## Ta2V3Mn (R-3m)
DFT (PBEsol) results
net moment: 0.00 μB/atom